HSE06 predicts that tetragonal Sc₃Cu₄ (I4/mmm) ((001) plane strained biaxially by +0.8%) has a theoretical energy gap of 0.00 eV.
PBEsol gives In7P2As2Sb3 (R3m) a V/N of 30.1 Å³ per atom.
GFN1-xTB (tight binding) predicts that rhombohedral GaB₄NP₄ (R3m) has a density of electronic states g(E) within roughly 0.2 eV on either side of the Fermi level of 0.096 states/eV per atom.
PET-MAD-S 1.6 (machine-learned potential) predicts that tetragonal V₂Sn (I4/mmm) ((001) plane strained biaxially by +3%) has a V/N of 16.3 Å³ per atom.
HSE12 gives trigonal Cr₂S₃Se (P3m1) a theoretical energy gap of 0.80 eV.
PBEsol gives LaMnGe (Pmmn) (spins up-up-down-down) a magnetic moment of 0.00 μB/atom.
r2SCAN gives cubic Hf₁₅Ru (Pm-3m) a V/N of 21.5 Å³ per atom.
LDA gives NbTaTi2O8 (C222) a magnetic moment of 0.10 μB/atom.
r2SCAN gives tetragonal Mg₄CuO₅ (I4/m) a formation enthalpy of -2.54 eV/atom.
rVV10 predicts that CAuClSe (Cmcm) (-1.5% biaxial strain in the (010) plane, other dimensions held) has a theoretical energy gap of 1.46 eV.
r2SCAN predicts that tetragonal Sr₃TiFe₂O₉ (P4/mmm) (uniaxially strained by +0.8% along [110]) has a mean ε_trans of -0.190 %.
Experiment gives unstrained CdTeMoO6 (tetragonal, P-421m) a band gap of 3.59 eV. rVV10 predicts that tetragonal CdTeMoO₆ (P-42₁m) (uniaxially strained by +2% along [110]) has a theoretical energy gap of 2.91 eV.